calcium titanate-type magnesium aluminum oxide, Mg-site P (PMg), x_P = 10% by DSH → calculated widest gap near the Fermi level 4.574 eV, calculated gap between filled and empty levels 4.574 eV, net spin moment of the cell 1 μB, largest spin moment on one atom 0.270 μB
trigonal CsK₂Br₃ (space group P3̄m1), neutral vacancy on the Cs sublattice (VCs), 24-atom supercell by HSE → calculated widest gap near the Fermi level 5.025 eV, calculated gap between filled and empty levels 0.000 eV, net spin moment of the cell 1 μB, largest spin moment on one atom 0.142 μB
rhombohedral InGa₃Al₃N₇ (space group R3m), neutral vacancy on the Al sublattice (VAl) (site 1 of 3), 42-atom supercell by r²SCAN50 (remark: doubtful) → calculated widest gap near the Fermi level 3.000 eV
rock-salt zinc(II) oxide (space group Fm3̄m), Zn-site vanadium, x_V = 6.25% by HSE (remark: doubtful: the cell may not be fully relaxed) → calculated widest gap near the Fermi level 2.160 eV, calculated gap between filled and empty levels 0.597 eV [lab value: undoped ZnO (hexagonal, P63mc): band gap = 3.3 eV]
BiSbSeTe₂, two-dimensional crystal by HSE → calculated widest gap near the Fermi level 1.166 eV, calculated gap between filled and empty levels 1.166 eV
monoclinic ordered Mg₀.₅Zn₀.₅Se (space group Cm) by AM05 → calculated widest gap near the Fermi level 1.988 eV, calculated gap between filled and empty levels 1.988 eV
monoclinic Cd₂Hg₃Se₂Te₃ (space group Cm), neutral vacancy on the Te sublattice (VTe) (next to 4 Cd), 30-atom supercell by HSE → calculated widest gap near the Fermi level 0.386 eV, calculated gap between filled and empty levels 0.386 eV
CsGdS2 (space group P63/mmc), Cl substituting for S, 1 in 16 by r²SCAN → calculated widest gap near the Fermi level 2.110 eV, calculated gap between filled and empty levels 0.000 eV